chalcopyrite CuAlS2 in I-42d / a fit to the RPA's screening (on r2SCAN's bands) / inverse screening radius 1.29 Å⁻¹
tetragonal barium tritelluride (BaTe3) in P-42_1m / a fit to the RPA's screening (on r2SCAN's bands) / inverse screening radius 1.17 Å⁻¹